Calculated properties

At the DFT-r2SCAN level, diffusion of the pair of substitutional Cu and a vacancy on Ti sites along the Σ3 (111)[1-10] symmetric tilt grain boundary in rock-salt TiN (remark: not checked against measurements) shows a defect segregation energy with respect to bulk TiN (negative = bound) of 0.19 eV.

According to DFT-HSE06, Si self-diffusion along the Σ5 (310)[001] symmetric tilt grain boundary in diamond-cubic Si (with charge 0) (remark: not checked against measurements) has a total activation energy for diffusion along [001] of 3.50 eV and a total activation energy for diffusion along [1-30] of 3.36 eV.

At the r2SCAN on HSE06 geometries level, As on Si's site next to Cl on C's site in 4H-SiC (space group P63mc) (4H polytype, charge -1, spin 1/2, on the hexagonal site of C and the hexagonal site of Si, about C1 symmetry, nucleus: Cl with 2 Si at 2.12 to 2.40 Å, part of the defect, 2.4 Å from the atom with the most spin) (remark: the isotropic part lacks core polarization; in a test radical the isotropic part was over 25% off the all-electron value) shows an isotropic part of the ³⁵Cl hyperfine interaction of 17.1 MHz and a ³⁵Cl dipolar hyperfine constant T (A∥ = a_iso + 2T) of 2.73 MHz.

At the RPBE//rev-vdW-DF2 level, adsorbed RuCl4 on the mixed Ru/Si-terminated (110) surface of CsCl-type RuSi with a precoverage of 14.4 Si atoms per nm² (surface cell area 0.97 nm²) (remark: the same calculation in rev-vdW-DF2 missed its lab check on clean surfaces) shows an adsorption energy, with more negative values meaning stronger binding of -2.52 eV and a change in E_ads with respect to the pristine surface (positive = less strongly bound) of -0.18 eV.

According to DFT-PBEsol, the band of the Ga-O stretch of O bonded to Ga, Hf, In and Zn (mixed with the Zn-O stretch of O bonded to Ga, Hf, In and Zn; one mode per cell) at the reacting site after the step O-HfCl3* + H2O → O-HfCl2(OH)* + HCl (earlier: HfCl4 binds at O-H and loses Cl as HCl) on amorphous InGaZnO4 with 6.9 OH per nm² (1.2 nm² cell) (remark: one small patch, and a learned potential made the glass; other bonds also changed, which the equation doesn't show; the product may have lower forms) has a mean bond length ⟨r⟩ of the stretching bonds of 1.944 Å.

At the r2SCAN on r2SCAN+rVV10 geometries level, the reaction Zn-O + H2 → Zn-H + H-O of one molecule with one Zn-O bond in ZnSnO3 glass (bond with min. E_TS among those tested) (remark: barely checked against measurements; a learned potential made the glass; probably about 0.2 eV too low, to judge by coupled cluster on molecules; the search is unsure in glasses with a metal; reducing the cations instead may be far more favourable; the molecule may have easier ways to react) shows an E_TS − E(lowest state of the molecule beside the bond) of 0.34 eV.

According to DFT-r2SCAN, an added bromine atom in amorphous Ta2N (in one cell, at the most stable site, with nearby atoms Ta 2.61, Ta 2.63, Ta 2.71, Ta 2.75, Ta 2.76, N 2.89 Å away, without zero-point energy) (remark: not checked against measurements; a cell of the glass isn't fully settled; a most stable site has a host atom moved to another place, and a lower one may have been missed; a learned potential made the glass) has an E_sol (most stable site, per atom, vs. Br2 gas) of 0.16 eV.

According to optB88-vdW//rev-vdW-DF2, the reaction SiHCl3* → SiHCl2* + Cl* on Ni/Si-terminated NiSi(111) precovered with 1.9 (Cp) per nm² (1.54 nm² cell) (remark: the same calculation in rev-vdW-DF2 missed its lab check on clean surfaces' barriers; the surface itself rearranges; the layer rearranges into a higher form than its reference, and a lower one may exist; a lower path, on which other bonds change too, may exist; the clean surface was searched harder than the layer; the saddle is mainly another motion than the bond's breaking; the clean surface's cell may differ in width) has a TS energy shift, covered minus clean surface, gas-referenced of 0.17 eV.

According to PBEsol on r2SCAN geometries, aluminum interstitial in amorphous GeSe2 (averaged over the lowest-energy site in each cell) (remark: not checked against measurements; a learned potential made the glass; the guest binds to a flaw of the glass in some cells; a charge between them is left out, as it didn't stay on the guest; inside a band) has a (+3/+1) thermodynamic transition level above the valence band edge of -0.47 eV.

According to ωB97M-V/SMD//B3LYP-D4, the reaction of the F⁻ ion with Si(SiH3)3-H (a cluster model of Si) in water that breaks the Si-H bond (associative path, 1 extra explicit water, 1 M etchant) (remark: this method missed its lab check; with so few waters the barrier may be far off) has a gas-phase electronic energy component of the Gibbs free energy of activation at 25 °C of 23.8 kJ mol⁻¹, an implicit solvation term in ΔG‡ (25 °C) of 38.7 kJ mol⁻¹, a ΔZPVE term in ΔG‡ (25 °C) of -28.1 kJ mol⁻¹, a ΔH‡_thermal (25 °C, excl. ZPE) of 5.1 kJ mol⁻¹ and an entropic contribution (−TΔS‡) to the Gibbs free energy of activation at 25 °C of 32.1 kJ mol⁻¹.

According to r2SCAN with HSE06 band edges, P on Al's site in luzonite Ga3AlAs4 (space group P-43m) (an ordered alloy, in the growth that favours it most, with chemical potentials relative to the elements of -0.24 eV for P and -1.25 eV for Al) (remark: the defect may not keep this charge in a larger cell; not checked against measurements) has a charge-state -2 formation energy (E_F at the VB maximum) of 5.93 eV.

According to PBEsol ΔSCF on r2SCAN+rVV10 geometries, a surface Al atom (bonded to H and 3 N; 0.1 Å above the adsorbate-free surface's top heavy atom; one of 2 alike) beside reacted Si2H6 (split into H4Si2 (on N) and 2 × H (on Al)) on AlN(10-10) (clean surface) (surface concentration Γ = 1.08 nm⁻²) (remark: its lab check passed, but had no case like this; other products may be lower) has an Al 2p3/2 CLS relative to the substrate component of 0.33 eV.

At the LAK on r2SCAN geometries level, an O atom (bonded to 2 In and 2 Zn; 2.49 Å from the defect) at an O vacancy with one H 3.5 Å away (charge -1; as H on metal; the missing O was bonded to 3 In and 1 Zn; the metals nearest to the vacant site are In at 1.9 Å, In at 2.2 Å, In at 2.2 Å, In at 2.4 Å and Zn at 2.9 Å) in a-InGaZnO (In:Ga:Zn = 4:2:3) (remark: such values missed their lab check; a learned potential made the glass; it may ionize in a larger cell; metals trap two of the electrons, and in HSE06 such forms are almost never as stable as charge +1; the sign means little, as η is near 1) shows a nuclear quadrupole coupling constant C_Q of ¹⁷O of 2.71 MHz.

At the r2SCAN+rVV10 level, a C atom (bonded to 2 H, N and C; 3.3 Å above the adsorbate-free surface's top heavy atom; one of 2 alike) of intact adsorbed Ta(NtBu)(NEt2)3 on pristine (0001) facet of α-phase Al2O3 (surface concentration Γ = 0.73 nm⁻²) (remark: partly dissociated, with a bond stretched by over 18%) shows a length of the shortest carbon–hydrogen bond of 1.09 Å, a longest C-H bond distance of 1.10 Å, a bond length d(C-N) of 1.48 Å and a d_C-C of 1.53 Å.

According to DFT-r2SCAN, a Ga atom (bonded to 4 O; 2.31 Å from the defect) at an O vacancy (charge +2; the missing O was bonded to 3 Ga; nearest metals Ga at 1.7 Å, Ga at 2.3 Å, Ga at 2.3 Å, Ga at 3.4 Å and Ga at 3.6 Å) in a-InGaZnO (In:Ga:Zn = 1:4:1) (remark: not checked against measurements; a learned potential made the glass; without the cell's charged background, about 0.2 eV higher per unit of positive charge; with the core hole its sign may differ) has an initial-state contribution to the Ga 1s binding energy shift from the average over Ga atoms in the defect-free film of 0.18 eV and a defect-induced initial-state shift in the Ga 1s binding energy of the same atom of 0.33 eV.

At the DD-PBE0 on HSE06 geometries level, the Va_C–Si_C pair in cubic diamond (C) (defect charge 0, electronic spin 1, close to trigonal D_3d symmetry) shows a net unpaired spin on all carbon atoms combined of 1.96 electrons and a net unpaired spin on all silicon atoms combined of 0.04 electrons.

At the DFT-r2SCAN level, an ordered alloy with As substituting for 1 of 16 W atoms in W (space group Im-3m) (neutral W15As supercell, space group Pm-3m, uniaxial tension along [100], transverse stresses relaxed) shows a stored elastic energy at 14.2% elongation of 223.2 meV/atom, a stored elastic energy at 15% elongation of 241.7 meV/atom, a stored elastic energy at 16.2% elongation of 269.7 meV/atom and a stored elastic energy at 17.5% elongation of 296.3 meV/atom.

At the r2SCAN+rVV10 level, the reaction GeH3SiH3(g) + H* → SiH3* + GeH4(g) (exchange with a surface group; the molecule's Si atom gives one of its own H atoms to the leaving group, and takes the surface's) at a surface Ge atom next to Si on 2×1-reconstructed silicon (001) surface passivated with hydrogen (2.36 nm² supercell) (remark: not checked against measurements) shows an E_ads before reaction (negative = bound) of -0.36 eV, a reaction energy from separated reactants to separated products of -0.27 eV, a reaction energy from isolated reactants to adsorbed products (before desorption) of -0.42 eV and a desorption energy of the gaseous byproduct of 0.15 eV.

According to ωB97M-V/C-PCM//B3LYP-D4, the aqueous oxidation of the Si-Si bond of SiF3-SiH2CH3 (a cluster model of carbon-doped silicon) by peracetic acid (extra explicit H2O: 3, etchant: 1 mol/L, reaction type: multistep oxidation) (remark: this method missed its lab check; the change with temperature is unreliable) has a base-10 logarithm of the per-bond Eyring rate in s⁻¹ at 80 °C and an etchant concentration of 1 mol L⁻¹ of 1.3.

At the rev-vdW-DF2 level, the reaction MoH2Cp2(g) + 6 O3(g) → Mo(s) + 8 CO2(g) + 2 CO(g) + 6 H2(g) (remark: this method missed its lab check, putting depositions too far uphill) shows a ΔE_rxn (electronic) of -41.95 eV, a ΔG_rxn (200 °C, each gas at 1 bar) of -48.34 eV, a ΔG_rxn (300 °C, each gas at 1 bar) of -49.52 eV and a ΔG_rxn (400 °C, each gas at 1 bar) of -50.70 eV.

According to DFT-PBEsol, the band of the Mo-N stretch of N bonded to C and Mo (mixed with the C-N stretch of N bonded to C and Mo; bend of NH bonded to Mo and Si; one mode per cell) at the reacting site after the step N-H* + Mo(NtBu)2(NMe2)2 → N-Mo(NtBu)2(NMe2)* + HNMe2 on β-Si3N4(0001) surface terminated with 6.0 NH2 and 6.0 NH per nm² (cell area 1.5 nm²) (remark: such values missed their lab check in r2SCAN+rVV10; the product may have lower forms) has a harmonic frequency of 1088 1/cm.

According to PBEsol on HSE06 geometries, the Os_Ga defect in β-Ga2O3 (charge +2, spin 3/2, on the Ga site with 6 O at a mean 2.00 Å, about Cs symmetry, nucleus: Ga with 6 O at 1.90 to 2.19 Å, 3.17 Å from the atom with the most spin, mean of 2 alike) has a ⁶⁹Ga quadrupole coupling constant of 12.7 MHz and a Voronoi spin population of the atom of 0.010 electrons.

According to BEEF-vdW on rev-vdW-DF2 geometries, an ordered monolayer of the thiol C18H38S (R-SH → RS* + ½ H2, R = octadecyl) on clean Ti(0001) (packing density 4.49 molecules/nm², 1 per supercell) (remark: this kind of calculation missed its lab check; r2SCAN+rVV10's magnetism here may be an artefact; such changes were mostly too negative; without spin, though the layer may be magnetic) has a work function change upon coating of -1.81 eV.

At the r2SCAN+rVV10 level, polar orthorhombic (Pca21) ZrO2 with Y on 3.12% of the cation sites, Gd on 3.12% of the cation sites and compensating vacancies on 1.56% of the O sites (stress-free, one quasi-random Zr30YGdO63 cell) shows a mean static relative permittivity at constant strain of 25.3, a static dielectric constant along the long a axis at fixed strain of 21.3, an ε_22(0), electronic plus ionic, at fixed strain of 26.4 and a κ along the polar axis c (static, fixed strain) of 28.3.

According to DFT-HSE06, the Sr_Zr defect in zircon-type ZrSiO4 (chemical potentials referenced to the elemental phases) (remark: a hybrid suits this metal reservoir poorly; not checked against measurements) has a defect formation energy E^f for a mid-gap Fermi level of 4.60 eV, a lowest-formation-energy charge state at midgap of -2 e, a charge-state 0 formation energy (E_F at the VB maximum) of 9.31 eV and a charge-state -2 formation energy (E_F at the VB maximum) of 11.06 eV.

At the HSE06 ΔSCF on r2SCAN geometries level, the Li_Mg defect in periclase (MgO) (charge -1, atom: O with 5 Mg at 2.04 to 2.07 Å and 1 Li at 2.16 Å, 2.2 Å from the defect) (remark: such values missed their lab check) shows a change in oxygen 1s binding energy from its perfect-crystal value of -0.75 eV.

At the r2SCAN+rVV10 level, rs-GaN with 4.17 cation% Li and 4.17 cation% P (0 GPa, Ga44Li2P2N48 quasirandom supercell, single configuration) (remark: not checked against measurements) shows a lattice constant a of 4.212 Å.

At the PBEsol ΔSCF on HSE06 geometries level, an Al atom (bonded to 3 N at 1.80 to 2.06 Å and 1 Si at 2.55 Å; 2.7 Å from the defect's centre; 0.6 Å into the Al0.25Ga0.75N from the interface at the N face (000-1) of Al0.25Ga0.75N) at an N vacancy (charge -1; 3.3 Å into the Al0.25Ga0.75N from the interface at the N face (000-1) of Al0.25Ga0.75N) in a stack of Si3N4/Al0.25Ga0.75N stack with interfaces on the polar Al0.25Ga0.75N faces (remark: atoms' shifts narrowly missed their lab check; one small model of the interface; the frozen core made Al's shifts 12% off in test molecules) shows a ΔBE(Al 2p) vs. the interior average of defect-free Al0.25Ga0.75N of -0.91 eV, an Al 2p initial-state shift with respect to the average binding energy in the interior of the Al0.25Ga0.75N without the defect of -0.69 eV and an Al 2p final-state shift vs. the average peak position in the interior of the pristine Al0.25Ga0.75N of -0.22 eV.

According to HSE06 on r2SCAN geometries, an O atom (neighbours Ga at 1.83 Å (which has 3 O), Zn at 1.90 Å (4 O), Zn at 1.97 Å (4 O); 1.8 Å from the defect) at an O vacancy with one H 3.5 Å away (charge -1; as H on metal; the missing O was bonded to 2 Ga and 1 Zn; the metals nearest to the vacant site are Ga at 1.3 Å, Ga at 1.8 Å, Zn at 2.1 Å, Ga at 3.2 Å and Ga at 3.5 Å) in amorphous gallium-zinc oxide (2:1 Ga:Zn) (remark: such values missed their lab check; a learned potential made the glass; metals trap two of the electrons) has a nuclear quadrupole coupling constant C_Q of ¹⁷O of 4.00 MHz and a η_Q of 0.26.

According to DFT-HSE06, the Pd_In defect in zinc-blende InP (space group F-43m) (spin magnetic moments of 2 and 3 μB in charge states +1 and 0, respectively) (remark: the same atoms are lower as another defect; the spin is unsure; such values missed their lab check) has a free-to-bound emission linewidth at 0 K (electron capture in charge state +1) of 0.12 eV.

At the r2SCAN + T-matrix and Boltzmann transport level, the Y_B defect in cubic BAs (space group F-43m) (BTE-RTA, T = 300 K, off-centre Y with q = +2, n_def = 1 × 10^20 cm^-3, phonon–electron scattering omitted) (remark: this method missed its lab check on dopants that give free carriers; rough, as its electronic state depends on the k-points; sensitive to a small gap between the defect's levels) shows an upper cutoff frequency for 50% of the cumulative phonon thermal conductivity of 1.6 THz and a phonon mean free path (MFP) at which cumulative κ reaches 50% of the total of 350 nm.

At the DFT-r2SCAN level, cleavage through a sheet of Li on Cu sites in the (100) plane of Cu (space group Fm-3m) (3.92 Li per nm² or 1 per 4 primitive cells of the plane, neutral cell, cut between atomic planes 1.79 Å apart, with Li on the relaxed surface after cleaving) shows a net Bader charge of lithium of 0.87 e, a minimum Li-Cu distance of 2.588 Å and a height of lithium relative to the outermost substrate atom of 0.51 Å.